Simulation summary

GaMnNO in Pca2_1, no. 29, lattice parameters set to ZnGaNO values | HSE06 (remark: doubtful) | reflectance at 589 nm: 14.52 % | extinction coefficient k at 589 nm: 0.139
Ba3In2O6 in I4/mmm, -1.6% biaxial strain in the (001) plane | PBEsol (remark: doubtful) | reflectance at 589 nm: 13.31 %
PdCo2GeSi2 in P4/mmm, no. 123, at 3 GPa | r2SCAN | reflectance at 589 nm: 52.90 % | n(589 nm): 2.526 | extinction coefficient k at 589 nm: 3.003 | n(193 nm): 2.557 | extinction coefficient k at 193 nm: 2.748
ZnTi2O4 in Cmcm | PBEsol | reflectance at 589 nm: 36.36 % | n(589 nm): 1.245 | extinction coefficient k at 589 nm: 1.669 | n(193 nm): 2.425 | extinction coefficient k at 193 nm: 1.250